DFT results

formula, symmetry, case, theory, remark, surface energy [J/m2]
HfNb₄Mo(0001) surface, P3̄m1, -, r²SCAN, -, 2.4
TlBi2SbTe2I6, C2, (20-1) surface, r2SCAN+rVV10, -, 0.2
Sc₃CdN(210) surface, Pm3̄m, -, r²SCAN, -, 1.9
Nb₆IrSi(111) surface, Pmna, -, r²SCAN, -, 2.7
wurtzite GaN(213̄0) surface, P6₃mc, -, r²SCAN, -, 2.0
CuPd₂Ir₃O₆(011̄1) surface, P3̄m1, -, r²SCAN, -, 1.3
Ba₄PtP₂(211) surface, I4̄2d, -, r2SCAN+rVV10, perhaps lowered by a distortion, 0.7
Ti₃Mo₄C₇(011̄8) surface, R3̄m, -, r²SCAN, -, 2.9
Y₂TaReB₈(010) surface, Pmc2₁, -, r²SCAN, -, 2.8
Fe5AlB2, I4/mcm, (114) surface, r²SCAN, -, 2.2
Li₂Cd₃GeTe₃SeS₂(001) surface, P1, -, r2SCAN+rVV10, -, 0.4
OF₂(130) surface, Imm2, -, r2SCAN+rVV10, -, 0.1